| Compound | Symmetry | Case | Method | E<sub>surf</sub> [J/m²] |
|---|---|---|---|---|
| Mg<sub>3</sub>MoO<sub>6</sub>(11-20) slab | R-3 | - | DFT (r2SCAN) | 1.04 |
| Co<sub>2</sub>OsGe<sub>2</sub>As<sub>4</sub>(011) slab | P2<sub>1</sub>/c | without spin polarization | DFT (r2SCAN) | 1.30 |